ωB97X-D3(BJ) gives the transition state of the gas-phase oxidative addition Ru(CH2CHCH2)2 + NH3 → RuH(CH2CHCH2)2(NH2) (singlet path) a bond-breaking N···H distance of 1.52 angstrom, a Mayer bond order for the N-H bond being cleaved of 0.40, a r(Ru–N) for the bond being formed of 2.02 angstrom, a BO_Mayer(Ru–N) of the forming bond of 0.62, a r(Ru–H) for the bond being formed of 1.60 angstrom and a BO_Mayer(Ru–H) of the forming bond of 0.58.